First-principles data

orthorhombic perovskite AlO₃Sc, silicon dopant on an aluminum site, under the most favorable growth conditions for the defect by r2SCAN with HSE06 band edges (remark: further charges may be stable) -> defect formation energy E^f for a mid-gap Fermi level 0.11 eV
Ba₃Hf₂O₇ in I4/mmm, nitrogen dopant on an oxygen site, Wyckoff site 8g, x = 0, y = 0.5, z = 0.1, growth conditions minimizing the defect's E_form by r2SCAN with HSE06 band edges (remark: further charges may be stable) -> defect formation energy E^f for a mid-gap Fermi level 1.19 eV
C₁₀H₁₄N₈O₄S₂ in P2₁/c, hydrogen vacancy, 4e (0.43, 0.11, 0.42), μ_i from equilibrium with the host's decomposition phases by r2SCAN+rVV10 with HSE06 band edges -> defect formation energy E^f for a mid-gap Fermi level 1.06 eV
F₄MoO₂Rb₂ in Ama2, oxygen vacancy, under the most favorable growth conditions for the defect by r2SCAN with HSE06 band edges (remark: further charges may be stable) -> defect formation energy E^f for a mid-gap Fermi level 0.07 eV
15R-SiC in R3m, interstitial Si, in the growth that favours it most by r2SCAN with HSE06 band edges (remark: further charges may be stable) -> defect formation energy E^f for a mid-gap Fermi level 7.77 eV
BiO₁₉Ta₇ in P-6c2, nitrogen dopant on an oxygen site, Wyckoff 12l, (x, y, z) = (0.1, 0.38, 0.06), allowed chemical potentials minimizing the defect's ΔH_f by r2SCAN with HSE06 band edges (remark: further charges may be stable) -> defect formation energy E^f for a mid-gap Fermi level 2.62 eV
Ac3Si2S8I in C2/c, interstitial H, in the growth that favours it most by r2SCAN+rVV10 with HSE06 band edges -> defect formation energy E^f for a mid-gap Fermi level 1.61 eV
Ni₂O₇Sc₂ in Fd-3m, nitrogen dopant on an oxygen site, 48f (0.34, 0.12, 0.12), at equilibrium with the competing phases the host would decompose into by r2SCAN with HSE06 band edges (remark: further charges may be stable) -> defect formation energy E^f for a mid-gap Fermi level 4.36 eV
ordered SrSe₀.₇₅S₀.₂₅ in R-3m, strontium self-interstitial, under the most favorable growth conditions for the defect by r2SCAN+rVV10 with HSE06 band edges (remark: further charges may be stable) -> defect formation energy E^f for a mid-gap Fermi level 1.98 eV
titanite-type AlCaFO₄Si, hydrogen interstitial, under the most favorable growth conditions for the defect by r2SCAN with HSE06 band edges -> defect formation energy E^f for a mid-gap Fermi level 1.76 eV
BO₂SeY in Cmc2₁, magnesium dopant on an yttrium site, under the most favorable growth conditions for the defect by r2SCAN with HSE06 band edges (remark: further charges may be stable) -> defect formation energy E^f for a mid-gap Fermi level 1.16 eV
monoclinic SiAs in C2/m, S on As's site, site 4i at 0.04 0 0.32, in the growth that favours it most by r2SCAN+rVV10 with HSE06 band edges -> defect formation energy E^f for a mid-gap Fermi level 1.16 eV